We ran HISS on CoMg2Zn3 (R-3m) and found that its bulk modulus B is 91 GPa.
When Cd2S3Se2Zn3 (Imm2) is calculated with Stillinger-Weber (force field), the bulk modulus B is 69 GPa.
When Zr4SiSn (I422) is calculated with PET-OMat-S (machine-learned potential), the bulk modulus B is 116 GPa.
When Br4K2Pb (C2/m) is calculated with optPBE-vdW (remark: doubtful: it relaxed to a cell whose proportions differ from the given one's by over 8%), the bulk modulus B is 14 GPa.
We ran GGA-PBEsol on SeSr (P6_3/mmc) and found that its bulk modulus B is 44 GPa. Experiment gives SeSr (6-coordinated) a bulk modulus of 45.2 GPa.
When CuPtZr6 (Pm-3) is calculated with MACE-MPA-0 (machine-learned potential), the bulk modulus B is 125 GPa.
When AlGa3N2PSb (Cm) is calculated with GGA-PBEsol, the bulk modulus B is 96 GPa.
We ran GGA-PBEsol on Cu6TaTe8V (P-4m2) and found that its bulk modulus B is 36 GPa.
When Cu2RhTa (I-4m2) is calculated with MACE-MPA-0 (machine-learned potential), the bulk modulus B is 206 GPa.
We ran GGA-PBEsol on CsPbInCl6 (P312) and found that its bulk modulus B is 13 GPa.
When C2CrMoTaV (P4mm) is calculated with MACE-MPA-0 (machine-learned potential), the bulk modulus B is 298 GPa.
We ran GGA-PBEsol on CoNiP4W2 (P-3m1) and found that its bulk modulus B is 230 GPa.
When CdHg3ZnSTe4 (Cm) is calculated with Stillinger-Weber (force field), the bulk modulus B is 48 GPa.
We ran GGA-PBEsol on WMn2 (Fd-3m) and found that its bulk modulus B is 328 GPa.
When MgPbS4Sr2 (P2/m) is calculated with GGA-PBEsol, the bulk modulus B is 59 GPa.
We ran PET-OMat-S (machine-learned potential) on Ag3HfKSe4 (P-43m) and found that its bulk modulus B is 28 GPa.